DFT results

Calculations on HfCl4 adsorbed on Si0.5Ge0.5(100), with OH on each dimer's Si and H on its Ge, on alternate sides of the row (1.22 nm² cell) with HSE06-D3(BJ)//r2SCAN+rVV10 (remark: not checked against measurements; one random arrangement of the alloy) yield a molecular adsorption energy (negative if bound) of -1.36 eV.
Calculations on tetrakis(dimethylamido)hafnium adsorbed on a full inhibitor layer of pentanenitrile (bound by BuCN → C5H8N* + ½ H2; 2.5 per nm²) on bare Ru(0001) (1.57 nm² cell) with optB88-vdW//r2SCAN+rVV10 (remark: not checked against measurements) yield a molecular adsorption energy (negative if bound) of -1.00 eV.
Calculations on MoO2Cl2 adsorbed on a full inhibitor layer of octylphosphonic acid (bound by OctPO3H2 + NH2* → PC8H18O3* + NH3; 4.3 per nm²), less one molecule per cell, on amorphous Si<sub>3</sub>N<sub>4</sub> with surface densities of 4.3 NH<sub>2</sub> and 4.3 NH per nm² (in-plane cell area 1.16 nm²) with rev-vdW-DF2//r2SCAN+rVV10 (remark: not checked against measurements; one patch of a glass that a learned potential made; the reference layer relaxed to a lower form; the slab has a lower form) yield a molecular adsorption energy (negative if bound) of -0.44 eV.
Calculations on bis(1-dimethylamino-2-propoxo)nickel adsorbed on a-SiO<sub>2</sub> slab with 4.1 surface OH per nm² (in-plane cell area 1.45 nm²) with r2SCAN+rVV10 (remark: not checked against measurements; one patch of a glass that a learned potential made; the slab has a lower form) yield a molecular adsorption energy (negative if bound) of -1.97 eV.